First-principles data

Within DFT-r2SCAN, Cs3RbPt2Cl12 (P-4m2) is found to have a heat of formation of -1.5 eV atom⁻¹.

HfSnS4 (Imma) was studied in DFT-PBEsol (remark: doubtful: it includes the strain energy of another functional's geometry), where its heat of formation equals -1.0 eV atom⁻¹.